Simulation summary

## orthorhombic CaNa2O9P2V (#62), at 300 K
r2SCAN+U results
median free path of the heat carriers: 14 nm
median heat-carrier speed: 3.6 km s⁻¹
median τph (heat carriers): 3.7 ps